Task: estimate the DFT-PBEsol result for rhombohedral CO₃Rb (space group No. 167).
Answer: bulk modulus 15 GPa

Q: What does RPA@r2SCAN give for rhombohedral cadmium germanium nitride (CdGeN₂) (space group No. 160)?
A: The energy of formation is 0.3 eV per atom.

Q: What does DFT-HSE06 give for tetragonal AtLa₃O₄ (space group No. 123)?
A: The calculated smallest direct gap is 3.966 eV.

Q: What does DFT (LDA) give for cubic intermetallic MnRu₂Bi (space group No. 225)?
A: The energy of formation is 0.4 eV per atom.

Q: What does DFT-PBEsol give for hexagonal intermetallic HfZr₂ (space group No. 191)?
A: The density of states within about 0.2 eV of the Fermi level is 0.764 states/eV per atom, the mean Fermi velocity is 3.761 10⁵ m/s, the Drude plasma energy (mean over directions) is 4.084 eV, the Drude plasma energy (in the basal plane) is 3.955 eV, the Drude plasma energy (along c) is 4.330 eV and the resistivity times mean free path, ρλ (mean over directions) is 13.90 10⁻¹⁶ Ω m².

Q: What does MACE-MPA-0 (machine-learned potential) give for ZrAuGe2 (space group P4/nmm)?
A: The bulk modulus is 133 GPa.

Q: What does rVV10 give for monoclinic ordered Hf₀.₅Zr₀.₅SSe (space group No. 8) (+2% uniaxial strain along [010])?
A: The energy relative to the unstrained cell is 3.313 meV/atom and the uniaxial stress, positive in tension is 2.148 GPa.

Q: What does DFT-HSE06 give for orthorhombic Sc₂Si₃ (scandium silicide) (space group No. 44)?
A: The calculated band gap is 0.0 eV.

Q: What does rVV10 give for trigonal WPt₃S₈ (tungsten platinum sulfide) (space group No. 164)?
A: The bulk modulus is 51 GPa.

Task: estimate the DFT-r2SCAN result for monoclinic CsKAuP (cesium potassium gold phosphide) (space group No. 11) (at 2 GPa).
Answer: volume 29 Å³ per atom

Task: estimate the r2SCAN+D3(BJ) result for monoclinic ordered GeS₀.₅Te₁.₅ (space group No. 8).
Answer: volume 34 Å³ per atom

Q: What does HISS give for orthorhombic SrCuH₃ (strontium copper hydride) (space group No. 36) (at 5 GPa)?
A: The calculated band gap is 2.6 eV.

Task: estimate the WC result for tetragonal strontium trisulfide (SrS₃) (space group No. 113).
Answer: hole mass (harmonic mean over directions) 1.105 m_e

Q: What does optPBE-vdW give for V3Cr (space group P4/mmm) (on the lattice of Ta3Cr) (remark: doubtful; without LO-TO splitting)?
A: The top optical phonon is 160 cm⁻¹.

Q: What does optB86b-vdW give for Al3In3SbAs5 (space group Cm) (remark: doubtful: it includes the strain energy of another functional's geometry)?
A: The energy of mixing from In6SbAs5 and Al6SbAs5 in the Cm structure is -1.489 meV/atom.

Q: What does DFT (LDA) give for orthorhombic scandium monogermanide (ScGe) (space group No. 62)?
A: The density of states within about 0.2 eV of the Fermi level is 0.489 states/eV per atom.

Task: estimate the HISS result for orthorhombic Mg₂ZnCo₂O₅ (magnesium zinc cobalt oxide) (space group No. 44).
Answer: calculated band gap 3.6 eV

Q: What does SevenNet-l3i5 (machine-learned potential) give for tetragonal intermetallic MgCd₂Sn (space group No. 123)?
A: The energy of formation is 0.0 eV per atom.

Task: estimate the DFT-PBEsol result for rhombohedral ordered In₀.₆Al₀.₄P₀.₈As₀.₂ (space group No. 160).
Answer: hole mass (harmonic mean over directions) 0.208 m_e, shear modulus (Hill average) 35.49 GPa, Young's modulus (Hill average) 91.32 GPa, elastic constant C11 125.5 GPa and elastic constant C12 47.60 GPa

Q: What does DFT-PBEsol give for orthorhombic intermetallic MgAl₃ (space group No. 69)?
A: The density of states within about 0.4 eV of the Fermi level is 0.390 states/eV per atom and the highest zone-centre vibration of the computed cell is 322.7 cm⁻¹.

Task: estimate the DFT-r2SCAN result for Ga3N2Sb (space group Cm) (remark: without LO-TO splitting).
Answer: top optical phonon 755 cm⁻¹

Q: What does PET-OMat-S (machine-learned potential) give for TiNb5 (space group C2/m)?
A: The lowest optical phonon at the zone centre (negative if imaginary) is 112.0 cm⁻¹.

Task: estimate the SevenNet-0 (machine-learned potential) result for cubic distrontium germanide (Sr₂Ge) (space group No. 225).
Answer: longitudinal speed of sound in a polycrystal 3.121 km/s, transverse speed of sound in a polycrystal 1.513 km/s and elastic Debye temperature 151.2 K

Q: What does DFT-HSE06 give for tetragonal LaNi₂Si₂ (lanthanum nickel silicide) (space group No. 139)?
A: The density of states within about 0.2 eV of the Fermi level is 0.500 states/eV per atom.

Task: estimate the SCAN result for tetragonal ScTiSi (scandium titanium silicide) (space group No. 129) (remark: doubtful: it includes the strain energy of another functional's geometry).
Answer: energy of formation -0.7 eV per atom

Task: estimate the PET-OMat-S (machine-learned potential) result for tetragonal CHf₂N₂Zr (space group No. 107).
Answer: volume 12 Å³ per atom

Task: estimate the r2SCAN+D3(BJ) result for KY2BiO6 (space group R3) (at 8 GPa) (remark: without LO-TO splitting).
Answer: top optical phonon 676 cm⁻¹

Q: What does DFT-HSE06 give for tetragonal Zr₂Ti₂BiSb (zirconium titanium bismuth antimonide) (space group No. 107)?
A: The bulk modulus is 121 GPa.

Task: estimate the DFT-HSE06 result for Ba2Cu3S5 (space group Cmmm) (+1% biaxial strain in the (001) plane).
Answer: density of states within about 0.2 eV of the Fermi level 0.229 states/eV per atom, energy relative to the unstrained cell 2.133 meV/atom and mean in-plane stress, positive in tension 1.387 GPa

Task: estimate the PET-OMat-S (machine-learned potential) result for Sc2Co3Ga (space group R-3m) (-0.5% uniaxial strain along [1-100]) (remark: without LO-TO splitting).
Answer: top optical phonon 333 cm⁻¹

Q: What does DFT (LDA) give for orthorhombic Pt₂Co₅NiGe₄ (platinum cobalt nickel germanide) (space group No. 42)?
A: The net moment is 0.3 μB per atom.

Q: What does DFT-PBEsol give for monoclinic Mg₂SSe₄TeZn₄ (space group No. 12)?
A: The lowest optical phonon at the zone centre (negative if imaginary) is -82.70 cm⁻¹.